compound, symmetry, system, theory, elastic strain energy [meV/atom], shear stress [GPa]
ordered Ga0.75Al0.25Sb, P3m1, +1.5% shear strain between [1-100] and [11-20], GGA-PBEsol, 0.756, 0.461